Simulation summary

Compound & Space group & Case & Functional & Remark & Result \\
\hline
Au2 Nb1 & P6/mmm, no. 191 & manganese on the niobium site, 1 in every 9 substituted & OFR2 & doubtful & net spin moment of the cell 4.25 μB \\
ferroelectric orthorhombic hafnia & - & hydrogen on the oxygen site (4-fold site), H doping level: 12.5% & DFT (PBEsol) & - & net spin moment of the cell 0.984 μB; largest spin moment on one atom 0.085 μB \\
Cl2 F2 La2 Se1 & R-3m, no. 166 & neutral vacancy on the lanthanum sublattice, 28-atom supercell & rVV10 & doubtful: the cell, or its vacuum, may be too small for this result & net spin moment of the cell 1 μB; largest spin moment on one atom 0.523 μB \\
Ca2 O8 Ti3 & C2/m, no. 12 & scandium on the calcium site, 1 in every 8 substituted & vdW-DF-C09 & doubtful & net spin moment of the cell 0.069 μB; largest spin moment on one atom 0.006 μB \\
magnesium indium selenide & P-42m, no. 111 & antimony on the selenium site, 1 in every 16 substituted & rev-vdW-DF2 & - & net spin moment of the cell 0.997 μB; largest spin moment on one atom 0.281 μB \\
LiLa2FeO6 & R-3 & Cr substituting for Fe, 1 in 4 & EV93 & not the ground state & net spin moment of the cell 9.97 μB; largest spin moment on one atom 2.390 μB \\
S3 Se5 Sn2 V2 & - & neutral vacancy on the selenium sublattice (site 1 of 5) in a sheet, 36-atom supercell & DFT (PBEsol) & doubtful: the moment doesn't fit the electron count, so bands are partly filled on this k-mesh & net spin moment of the cell 2.628 μB; largest spin moment on one atom 0.791 μB \\
chalcopyrite CuBS2 & - & titanium on the copper site, Ti doping level: 10% & DFT (r2SCAN) & - & net spin moment of the cell 2.926 μB; largest spin moment on one atom 1.558 μB \\
K2 Nb1 O6 Ta1 & Cm, no. 8 & hafnium on the tantalum site, 1 in every 4 substituted & optPBE-vdW & doubtful & net spin moment of the cell 0.329 μB; largest spin moment on one atom 0.021 μB \\
Fr2 Mg1 S2 & Ibam, no. 72 & antimony on the sulfur site, 1 in every 12 substituted & DFT (r2SCAN) & - & net spin moment of the cell 1 μB; largest spin moment on one atom 0.414 μB \\
MnRh2S4 & I41/amd & Pt substituting for Rh, 1 in 8 & DFT (PBEsol) & doubtful & net spin moment of the cell 0.003 μB; largest spin moment on one atom 3.534 μB \\
Sr2FeAlO6 & P4/mmm & neutral Al vacancy, 40-atom cell & HISS & doubtful & net spin moment of the cell 9.444 μB \\
B-type Sc2O3 & C2/m & Cd substituting for Sc (site 2 of 3), 1 in 18 & DFT (LDA) & doubtful: the moment doesn't fit the electron count, so bands are partly filled on this k-mesh & net spin moment of the cell 0.870 μB; largest spin moment on one atom 0.161 μB \\
Li1 Rb1 Se2 Zn1 & I-4m2, no. 119 & antimony on the selenium site, 1 in every 18 substituted & r2SCAN+D4 & - & net spin moment of the cell 1 μB; largest spin moment on one atom 0.342 μB \\
magnesium iodide & P3m1, no. 156 & tellurium on the iodine site (site 3 of 6), 1 in every 24 substituted & r2SCAN+D4 & - & net spin moment of the cell 1 μB; largest spin moment on one atom 0.499 μB \\
Cr1 N7 Zr6 & R-3m, no. 166 & neutral chromium antisite on the zirconium site (site 3 of 3), 42-atom supercell & DFT (r2SCAN) & doubtful & net spin moment of the cell 9.696 μB \\
As2 Ga2 In1 P1 & P3m1, no. 156 & carbon on the phosphorus site (site 2 of 2), 1 in every 8 substituted & hybrid DFT (HSE06) & doubtful & net spin moment of the cell 0.000 μB; largest spin moment on one atom 0.000 μB \\
In2 N1 P1 & P3m1, no. 156 & neutral vacancy on the indium sublattice (site 4 of 6), 36-atom supercell & r2SCAN+D3(BJ) & doubtful: the moment doesn't fit the electron count, so bands are partly filled on this k-mesh & net spin moment of the cell 1.875 μB; largest spin moment on one atom 0.607 μB \\
F5 Mg1 Mo1 & C2/c, no. 15 & scandium on the magnesium site, 1 in every 4 substituted & DFT (r2SCAN) & not the ground state & net spin moment of the cell 11 μB; largest spin moment on one atom 1.802 μB \\
ilmenite-type CuVO3 & R-3, no. 148 & titanium on the copper site, 1 in every 8 substituted & DD-RSH-CAM & - & net spin moment of the cell 3 μB; largest spin moment on one atom 1.467 μB \\
Br6 Fe1 Zr1 & C2/m, no. 12 & copper on the iron site, 1 in every 4 substituted & rVV10 & doubtful: the moment doesn't fit the electron count, so bands are partly filled on this k-mesh & net spin moment of the cell 3.805 μB; largest spin moment on one atom 3.531 μB \\
B3 Ca4 Li1 N6 & Im-3m, no. 229 & neutral vacancy on the boron sublattice, 28-atom supercell & WC & - & net spin moment of the cell 1 μB; largest spin moment on one atom 0.395 μB \\
Br2 Cl4 Rb2 Zr1 & I4/m, no. 87 & tantalum on the zirconium site, 1 in every 4 substituted & DFT (r2SCAN) & - & net spin moment of the cell 0.999 μB; largest spin moment on one atom 0.734 μB \\
magnesium molybdate & Cmcm, no. 63 & neutral vacancy on the molybdenum sublattice, 36-atom supercell & DFT (LDA) & - & net spin moment of the cell 1.917 μB; largest spin moment on one atom 0.905 μB \\